Simulation summary

With r²SCAN, we obtain for the (11-20) facet of Cu3As (copper arsenide) (#194) (remark: perhaps lowered by a distortion) a surface energy of 0.80 J/m2. With r2SCAN+rVV10, we obtain for the (0 1 0) facet of Cs2ZrO3 (cesium zirconium oxide) (#64) a surface energy of 0.25 J/m2. With r2SCAN+rVV10, we obtain for the (100) surface of CsCa2Cl5 (Cmmm) a surface energy of 0.29 J/m2. Calculations on the (1 3 -3) facet of Cd3Se2S (#9) with r2SCAN+rVV10 yield a surface energy of 0.51 J/m2. With r²SCAN, we obtain for the (0001) facet of CuAs (copper arsenide) (#194) a surface energy of 0.67 J/m2. With r2SCAN+rVV10, we obtain for the (1 1 0) facet of LiBi3O8 (lithium bismuth oxide) (#71) a surface energy of 0.77 J/m2. Calculations on the (1 2 0) facet of Ni4GeAs (#31) (non-spin-polarized) with r²SCAN yield a surface energy of 1.08 J/m2. With r²SCAN, we obtain for the (100) surface of Y2MgSe4 (Fd-3m) a surface energy of 0.55 J/m2. Calculations on the (0 0 1) facet of B9C2N9 (#6) with r²SCAN yield a surface energy of 0.06 J/m2. Calculations on the (0 0 1) facet of Y6Zr3N8F2 (#2) with r2SCAN+rVV10 yield a surface energy of 0.97 J/m2. Calculations on the (011) surface of BeRh2O4 (Pnma) with r²SCAN (remark: may be polar) yield a surface energy of 1.99 J/m2. With r²SCAN, we obtain for the (0001) facet of CaMgPCl (#186) (remark: may be polar) a surface energy of 0.61 J/m2.